Computed values

Within ensemble Monte Carlo (on r²SCAN's valleys corrected by HSE06), MgGa2Se2S2 in R-3m is found to have a drop in electron drift velocity from its peak to its value at twice the peak field at 600 K of 20 %, a maximum of the electron velocity–field curve at 600 K of 1.11 10⁷ cm/s, a field strength at which the electron drift velocity rises to 90% of its maximum (T = 600 K) of 46 kV/cm, an electron drift mobility in the field direction from Monte Carlo simulation at 600 K of 250 cm² V⁻¹ s⁻¹, a mean electron energy ⟨E⟩ (F = 100 kV/cm, T = 600 K) of 0.443 eV and an average electron velocity over the first 50 nm at 100 kV/cm and 600 K of 1.69 10⁷ cm/s.
Mg2ZnN2 in I4/mmm was studied in evGW0 from r²SCAN, where its evGW0 direct band gap equals 4.12 eV.
Within r²SCAN, PdGe in Cmcm is found to have a crystallographic density Dx of 9.23 g/cm3, an E_compound − E_competing phases of 187 meV per atom, an E_coh of 4.22 eV per atom and a density of states at the Fermi level of 0.33 per eV per atom.
CdIn2SiTe4 in I-42m was studied in HSE06 with spin-orbit coupling, where its theoretical Eg equals 0.4 eV.
Within r²SCAN, Y5Ge13 in Cmme (wavelength: 633, thickness: 10) is found to have an average C_abs/V of a small sphere in water (λ = 400–700 nm) of 13.6 μm² per μm³, an average C_abs/V of a small sphere in water (λ = 700–1350 nm) of 3.9 μm² per μm³ and an average interband ε2 from 800 to 2500 nm of 47.9.
HfTiSnO6 in P4_2nm (temperature: 300) was studied in Boltzmann equation in r²SCAN, where its r2SCAN BTE lattice thermal conductivity at 300 K, averaged over x, y and z equals 8.32 W m-1 K-1, its lowest directional κL at 300 K (r2SCAN) equals 8.10 W m-1 K-1, its max-to-min anisotropy ratio of the phonon thermal conductivity at 300 K from r²SCAN BTE calculations equals 1.07, its average phonon broadening relative to mode frequency at 300 K from the BTE with the r2SCAN functional equals 2.21 % and its fractional contribution of intermode tunnelling to κph at T = 300 K from the phonon Boltzmann equation in r2SCAN equals 6.05 %.
Within r²SCAN, Pb6Bi4SnTe11Se2 in P-1 is found to have a crystallographic density Dx of 7.26 g/cm3, an E_compound − E_competing phases of 34 meV per atom and an E_coh of 2.85 eV per atom.
MgZn4InAlO8 in Pm was studied in HSE06, where its theoretical Eg equals 2.9 eV.
In2SnSe4 in P-3m1 was studied in r²SCAN, where its magnetization M equals 0.0 Bohr magnetons per atom.
When In2O3 (Ia-3) is measured, the cohesive energy is 4.46 eV per atom (heats of formation). When In2O3 (bcc, Ia-3) is measured, the density is 7.18 g/cm³. In2O3 in C2/m was studied in r²SCAN, where its crystallographic density Dx equals 6.99 g/cm3, its E_compound − E_competing phases equals 87 meV per atom and its E_coh equals 4.43 eV per atom.
Within GGA-PBEsol, LaScPd2SnTe in P-4m2 is found to have a shear modulus G of 31 GPa and a modulus of elasticity of 83 GPa.
Within HSE06, Be6Al6C3Se5S4 in P-4m2 is found to have a theoretical minimum vertical gap between the valence and conduction bands of 2.71 eV.
Within r²SCAN, V7SbO20 in P4/n is found to have a high-frequency relative permittivity of 5.87.
ZnGe2O5 in Pmma was studied in HSE06, where its magnetization M equals 0.0 Bohr magnetons per atom.
Within HSE06, Bi(OH)Te·2H2O in Cm is found to have a theoretical Eg of 2.0 eV.
Within r²SCAN+rVV10, a (100)-oriented PbNb2O6 surface in Amm2 is found to have an IP of 6.0 eV.